DFT results

* MnCdTe2 in No. 164: MACE-MPA-0 (machine-learned potential) elastic constant C44 10.92 GPa, Poisson's ratio (Hill average) 0.385, longitudinal speed of sound in a polycrystal 3.153 km/s, transverse speed of sound in a polycrystal 1.362 km/s, elastic Debye temperature 152.5 K
* TiKSe2 in No. 160: MACE-MPA-0 (machine-learned potential) (remark: without LO-TO splitting) top optical phonon 225 cm⁻¹
* ordered Ge1.5Si1.5N4 in No. 6, Va_Si[0] defect (site 3 of 3), 28 atoms per supercell: PBEsol computed widest gap near the Fermi level 2.220 eV, computed gap between filled and empty levels 0.000 eV
* Hf4CN3 in R-3m: rSCAN density of states within about 0.4 eV of the Fermi level 0.253 states/eV per atom
* mattagamite (CoTe2): PBE (remark: doubtful) net moment 0.2 μB per atom
* ZnMg2O3 in No. 12, (010) slab, 13.6 Å thick: rigid-ion Morse (force field) surface energy 2.0 J/m²
* GaAl4P5 in I-4, (100) surface, 4.3 Å film: PBEsol electron affinity 5.1 eV
* coesite (SiO2) in C2/c, neutral O vacancy (site 5 of 5), 24-atom cell: PBEsol computed widest gap near the Fermi level 5.389 eV, computed gap between filled and empty levels 5.389 eV [measured: undoped SiO2 (amorphous, fused silica): band gap = 9.0 eV (298 K)]